First-principles data

the δ′-dititanium nitride(001) surface (No. 141) (6.6 Å film) was studied in DFT (r2SCAN), where its density of states within about 0.2 eV of the Fermi level equals 0.565 states/eV per atom.
the beta-tin(110) surface (8.2 Å film) was studied in DFT-PBEsol (remark: doubtful), where its density of states within about 0.2 eV of the Fermi level equals 0.663 states/eV per atom.